Task: estimate the PBEsol result for tetragonal Ba4Hf3O10 (space group No. 139).
Answer: calculated Eg 3.6 eV

Q: What does PET-OMAD-S (machine-learned potential) give for monoclinic LaLuY2O6 (space group No. 6) (+1% uniaxial strain parallel to [100]) (remark: doubtful: it relaxed to a cell whose proportions differ from the given one's by over 8%)?
A: The E_strained − E_unstrained is 0.316 meV atom⁻¹ and the σ (uniaxial, tension positive) is 0.792 GPa.

Task: estimate the r2SCAN result for rhombohedral KB2BiO6 (space group No. 148) (in the unit cell of KB2SbO6) (remark: without LO-TO splitting).
Answer: highest optical phonon frequency at Γ 1256 cm⁻¹

Task: estimate the SevenNet-l3i5 (machine-learned potential) result for tetragonal LiZn2GaSe4 (space group No. 121).
Answer: B0 44 GPa